When Ga-site Mn paired with Ga-site Cd in wurtzite GaN (P63mc) is calculated with DFT-r2SCAN, the binding energy (positive if they attract) (Cd_Ga(0) + Mn_Ga(+1) → Cd_Ga–Mn_Ga(+1)) is 1.30 eV, the binding energy (positive if they attract) (Cd_Ga(-1) + Mn_Ga(+1) → Cd_Ga–Mn_Ga(0)) is 0.74 eV, the binding energy (positive if they attract) (Cd_Ga(-1) + Mn_Ga(0) → Cd_Ga–Mn_Ga(-1)) is 0.33 eV and the binding energy (positive if they attract) (Cd_Ga(-1) + Mn_Ga(-1) → Cd_Ga–Mn_Ga(-2)) is -0.47 eV. When interstitial N paired with C-site S in 4H-SiC is calculated with DFT-HSE06 (remark: N_i can rearrange into a lower defect), the binding energy (positive if they attract) (S_C(+2) + N_i(-1) → S_C–N_i(+1)) is 1.16 eV and the binding energy (positive if they attract) (S_C(0) + N_i(-1) → S_C–N_i(-1)) is 0.80 eV. We ran DFT-HSE06 on Si-site Hf paired with Si-site Al in low quartz (SiO2) (remark: the host may rearrange around Al_Si–Hf_Si(+1)) and found that its binding energy (positive if they attract) (Fermi level at the valence band's top) is 0.03 eV. We ran DFT-HSE06 on a vacancy on the Al sublattice paired with La-site Sr in rhombohedral AlLaO3 (remark: the host may rearrange around Sr_La–v_Al(0); the host may rearrange around v_Al(+1)) and found that its binding energy (positive if they attract) (Sr_La(-1) + v_Al(+1) → Sr_La–v_Al(0)) is 1.00 eV. We ran DFT-HSE06 on Si on Ge's site next to interstitial Li in diamond-cubic Ge (Fd-3m) and found that its binding energy (positive if they attract) (Si_Ge(0) + Li_i(+1) → Si_Ge–Li_i(+1)) is -0.02 eV. When N on O's site next to a vacancy of O in β-Ga2O3 (C2/m) is calculated with DFT-HSE06, the binding energy (positive if they attract) (Fermi level at the host's own trapped hole's level) is -2.92 eV, the binding energy (positive if they attract) (Fermi level at mid-gap) is 0.78 eV, the binding energy (positive if they attract) (Fermi level at the conduction band's bottom) is 0.28 eV and the binding energy (positive if they attract) (between neutral defects) is 0.67 eV. We ran DFT-HSE06 on a Zn antisite on the Ga site paired with In-site Hf in monoclinic ZnGaInO4 (P2/m) (ordered alloy) and found that its binding energy (positive if they attract) (Hf_In(+1) + Zn_Ga(0) → Hf_In–Zn_Ga(+1)) is 0.12 eV and its binding energy (positive if they attract) (Hf_In(+1) + Zn_Ga(-1) → Hf_In–Zn_Ga(0)) is 0.36 eV. When interstitial N paired with Hf-site Nb in m-HfO2 is calculated with DFT-r2SCAN (remark: Nb_Hf–N_i(-3) can rearrange into a lower defect; Nb_Hf–N_i can rearrange into a lower defect; N_i(-3) can rearrange into a lower defect; the host may rearrange around N_i(-3); N_i can rearrange into a lower defect), the binding energy (positive if they attract) (Nb_Hf(0) + N_i(-3) → Nb_Hf–N_i(-3)) is 0.41 eV. We ran DFT-r2SCAN on Si-site C paired with Si-site As in zincblende Si0.5Ge0.5 (F-43m) (ordered alloy) (remark: As_Si–C_Si(+1) can rearrange into a lower defect; C_Si(0) can rearrange into a lower defect) and found that its binding energy (positive if they attract) (As_Si(+1) + C_Si(0) → As_Si–C_Si(+1)) is 0.05 eV. When Zr-site La paired with Hf-site Al in monoclinic ordered Hf0.5Zr0.5O2 (Pc) (ordered alloy) is calculated with DFT-HSE06 (remark: the host may rearrange around Al_Hf–La_Zr(+1); a lower state of Al_Hf–La_Zr(+1) may be missing; Al_Hf–La_Zr can rearrange into a lower defect; the host may rearrange around Al_Hf(+1); the host may rearrange around La_Zr(+2)), the binding energy (positive if they attract) (Fermi level at the host's own trapped hole's level) is 1.54 eV. When Zr-site Mg paired with Zr-site Al in baddeleyite (ZrO2) is calculated with DFT-r2SCAN, the binding energy (positive if they attract) (Al_Zr(-1) + Mg_Zr(-2) → Al_Zr–Mg_Zr(-3)) is -0.14 eV. We ran DFT-r2SCAN on a vacancy on the O sublattice paired with Ge-site Y in α-quartz GeO2 (P3121) (remark: the host may rearrange around Y_Ge–v_O(-1); Y_Ge can rearrange into a lower defect) and found that its binding energy (positive if they attract) (Y_Ge(-1) + v_O(0) → Y_Ge–v_O(-1)) is 0.40 eV. When interstitial H paired with Al-site Hf in θ-Al2O3 (C2/m) is calculated with DFT-HSE06, the binding energy (positive if they attract) (Hf_Al(+1) + H_i(+1) → Hf_Al–H_i(+2)) is -0.55 eV, the binding energy (positive if they attract) (Hf_Al(+1) + H_i(-1) → Hf_Al–H_i(0)) is 1.28 eV, the binding energy (positive if they attract) (Hf_Al(0) + H_i(-1) → Hf_Al–H_i(-1)) is 0.79 eV and the binding energy (positive if they attract) (Hf_Al(-1) + H_i(-1) → Hf_Al–H_i(-2)) is 0.10 eV. When Sn at a substitutional site paired with Ge at a substitutional site in cubic C (Fd-3m) is calculated with DFT-HSE06 (remark: Ge_C–Sn_C(0) may not be converged), the binding energy (positive if they attract) (Fermi level at mid-gap) is -3.52 eV, the binding energy (positive if they attract) (Fermi level at the conduction band's bottom) is -3.52 eV and the binding energy (positive if they attract) (between neutral defects) is -3.52 eV. When interstitial F paired with In-site Mg in cubic In2O3 is calculated with PBE0 (remark: Mg_In–F_i can rearrange into a lower defect; F_i can rearrange into a lower defect), the binding energy (positive if they attract) (Mg_In(-1) + F_i(0) → Mg_In–F_i(-1)) is 0.40 eV and the binding energy (positive if they attract) (Mg_In(-1) + F_i(-1) → Mg_In–F_i(-2)) is -0.30 eV. We ran DFT-HSE06 on Ge on Si's site next to interstitial C in diamond cubic Si (Fd-3m) and found that its binding energy (positive if they attract) (Fermi level at the valence band's top) is 0.08 eV, its binding energy (positive if they attract) (Fermi level at mid-gap) is 0.08 eV, its binding energy (positive if they attract) (Fermi level at the conduction band's bottom) is 0.08 eV and its binding energy (positive if they attract) (between neutral defects) is 0.08 eV. When interstitial H next to interstitial H in HfSiO4 (I41/amd) is calculated with DFT-r2SCAN, the binding energy (positive if they attract) (H_i(+1) + H_i(+1) → H_i–H_i(+2)) is -0.24 eV, the binding energy (positive if they attract) (H_i(-1) + H_i(+1) → H_i–H_i(0)) is 1.60 eV and the binding energy (positive if they attract) (H_i(-1) + H_i(-1) → H_i–H_i(-2)) is 0.05 eV. We ran DFT-HSE06 on Ga-site Cu paired with Ga-site B in zincblende GaAs and found that its binding energy (positive if they attract) (Fermi level at the valence band's top) is 0.08 eV, its binding energy (positive if they attract) (Fermi level at mid-gap) is 0.04 eV, its binding energy (positive if they attract) (Fermi level at the conduction band's bottom) is 0.04 eV and its binding energy (positive if they attract) (between neutral defects) is 0.08 eV. We ran DFT-HSE06 on B-site Mg paired with B-site Be in h-BN (P63/mmc) (remark: Be_B–Mg_B(0) has rearranged away from the named sites) and found that its binding energy (positive if they attract) (Be_B(-1) + Mg_B(+1) → Be_B–Mg_B(0)) is 1.41 eV. We ran DFT-r2SCAN on N on O's site next to a vacancy of O in MgO (Fm-3m) and found that its binding energy (positive if they attract) (N_O(0) + v_O(+2) → N_O–v_O(+2)) is 0.29 eV, its binding energy (positive if they attract) (N_O(-1) + v_O(+2) → N_O–v_O(+1)) is 1.25 eV, its binding energy (positive if they attract) (N_O(-1) + v_O(+1) → N_O–v_O(0)) is 0.63 eV and its binding energy (positive if they attract) (N_O(-1) + v_O(0) → N_O–v_O(-1)) is 0.06 eV. We ran PBE0 on Y-site Zr paired with Y-site Zr in cubic Y2O3 and found that its binding energy (positive if they attract) (Zr_Y(+1) + Zr_Y(+1) → Zr_Y–Zr_Y(+2)) is -0.31 eV, its binding energy (positive if they attract) (Zr_Y(0) + Zr_Y(0) → Zr_Y–Zr_Y(0)) is 0.29 eV, its binding energy (positive if they attract) (Zr_Y(-1) + Zr_Y(0) → Zr_Y–Zr_Y(-1)) is 0.18 eV and its binding energy (positive if they attract) (Zr_Y(-1) + Zr_Y(-1) → Zr_Y–Zr_Y(-2)) is -0.08 eV. When Cu-site Mg paired with Cu-site Mg in cuprite (Cu2O) is calculated with DFT-HSE06 (remark: the host may rearrange around Mg_Cu–Mg_Cu(0); the host may rearrange around Mg_Cu(-1)), the binding energy (positive if they attract) (Fermi level at the conduction band's bottom) is 1.45 eV. We ran DFT-r2SCAN on N on O's site next to Sr on La's site in hexagonal La2O3 (P-3m1) (remark: the host may rearrange around N_O–Sr_La(+1); the host may rearrange around N_O(+2)) and found that its binding energy (positive if they attract) (N_O(+2) + Sr_La(-1) → N_O–Sr_La(+1)) is 0.43 eV. When a vacancy on the O sublattice paired with Ti-site Al in anatase TiO2 is calculated with DFT-HSE06 (remark: the host may rearrange around Al_Ti(+1)), the binding energy (positive if they attract) (Fermi level at the host's own trapped hole's level) is 0.17 eV.